Computed values

amorphous InGaZnO4 (cooled at 270 K/ps), O atom (bonded to 2 In and 2 Zn; 2.95 Å from the defect) at an O vacancy (charge 0; the missing O was bonded to 2 In and 1 Ga; nearest metals Ga at 1.1 Å, In at 2.0 Å, In at 3.0 Å, Zn at 3.2 Å and In at 3.6 Å)
functional: HSE06 on r²SCAN geometries
remark: such values missed their lab check; a learned potential made the glass; includes a lasting rearrangement of the glass
quadrupole coupling C_Q of ¹⁷O: 2.25 MHz